1. MAX-phase V$_{2}$GaC: r2SCAN density 6.48 g/cm³, energy above competing phases -58 meV/atom, cohesive energy 5.54 eV/atom, states at Fermi level 0.58 per eV per atom [measured: density = 6.39 g/cm³ (theoretical density from lattice parameters)]
2. AgBi4Cu3O4Se4 [P-42m]: r2SCAN+rVV10 density 8.98 g/cm³, energy above competing phases 13 meV/atom, cohesive energy 3.75 eV/atom
3. trigonal VNi$_{2}$Ga$_{2}$ [No. 164]: PBEsol density 7.62 g/cm³, energy above competing phases 172 meV/atom, states at Fermi level 0.87 per eV per atom
4. PbBiTe2 [R-3m]: r2SCAN density 8.23 g/cm³, energy above competing phases 147 meV/atom, cohesive energy 2.62 eV/atom, states at Fermi level 0.54 per eV per atom